Computed values

crystal  symmetry  system  experiment  functional  remark  result
tetragonal SrCaTe2  P4/mmm, No. 123  -  -  HSE06 hybrid DFT  -  calculated band gap 2.42 eV
rock salt indium phosphide  -  -  -  TASK  -  density of states within about 0.2 eV of the Fermi level 0.471 states/eV per atom; mean Fermi velocity 7.117 10⁵ m/s
PdCoO2 delafossite  -  -1.2% biaxial strain in the (0001) plane  -  DFT-LDA  -  density of states within about 0.2 eV of the Fermi level 0.151 states/eV per atom; mean Fermi velocity 5.562 10⁵ m/s; energy relative to the unstrained cell 4.032 meV/atom; mean in-plane stress, positive in tension -5.286 GPa
cubic calcium metasilicate perovskite  -  -  density = 4.2 g/cm³ (cubic perovskite, 298 K)  r2SCAN meta-GGA  -  lattice constant a 3.571 Å; density 4.236 g/cm³; mean distance to the nearest neighbour 1.933 Å; shortest distance from O to its first shell of neighbours 1.785 Å; longest distance from O to its first shell of neighbours 1.785 Å
LuSbSe  I4/mmm  -  -  r2SCAN-L  -  volume 24.5 Å³/atom
rhombohedral Mg2Zn5STe6  R3m, No. 160  on the lattice of Cd2Zn5STe6  -  DFT (PBEsol)  -  mean distance to the nearest neighbour 2.599 Å; mean distance from the Mg site to its 4 nearest neighbours 2.742 Å
B4CO4  I-4  -  -  r2SCAN meta-GGA  -  lowest optical phonon at the zone centre (negative if imaginary) 487.0 cm⁻¹
MgTi3N  Pm-3m  -  -  r2SCAN+SOC  -  volume 14.6 Å³/atom
trigonal Sc2InN3  P-3m1, No. 164  -  -  evGW0@PBEsol  -  calculated smallest direct gap 3.327 eV
orthorhombic MgZn4Se4Te  Imm2, No. 44  -  -  HSE06 hybrid DFT  -  calculated band gap 2.19 eV
GaAlPSb  Pmc21  -  -  HSE06 hybrid DFT  -  longitudinal speed of sound in a polycrystal 5.401 km/s; transverse speed of sound in a polycrystal 3.115 km/s; elastic Debye temperature 354.6 K
PtCoZnGa  F-43m  -  -  r2SCAN meta-GGA  not the ground state  density 12.07 g/cm³; mean distance to the nearest neighbour 2.590 Å; lattice constant a 5.982 Å; mean distance from the Pt site to its 8 nearest neighbours 2.590 Å
monoclinic Ge4Se3S  Cm, No. 8  -  -  HSE06 hybrid DFT  -  calculated smallest direct gap 1.797 eV
tetragonal Fe7NiN2  I4/mmm, No. 139  -  -  PET-OMat-S (machine-learned potential)  -  elastic constant C44 47.67 GPa; Poisson's ratio (Hill average) 0.331; longitudinal speed of sound in a polycrystal 5.566 km/s; transverse speed of sound in a polycrystal 2.797 km/s; elastic Debye temperature 423.3 K
orthorhombic PbZn4Se5  Imm2, No. 44  -  -  DFT-LDA  -  volume 24.1 Å³/atom
Au3Pd2  Immm  -  -  EAM (force field)  -  volume 16.1 Å³/atom